Computed values

Within PBEsol, the band of the Hf-O stretch of O bonded to Hf and Si (mixed with the Si-O stretch of O bonded to Hf and Si; one mode per cell) at the reacting site after the step Hf-O-H* + SiMe3(NMe2) → Hf-O-SiMe3* + HNMe2 (earlier: HfCl4 binds at O-H and loses Cl as HCl, then H2O replaces the grafted group's Cl with OH, releasing HCl (three times)) on α-cristobalite SiO2(101) with 4.9 single silanols per nm² (1.6 nm² cell) (remark: such values missed their lab check in r2SCAN+rVV10; another conformer than in r2SCAN+rVV10; the product may have lower forms) is found to have a harmonic wavenumber of 407 cm-1.
Within r2SCAN, the Li_Zn–Al_Zn center in wurtzite ZnO (charge 0, Cs symmetry, local vibrational mode: the 2nd highest of 10) (remark: its lab check passed, but had no case like this) is found to have a harmonic wavenumber of 687 cm-1.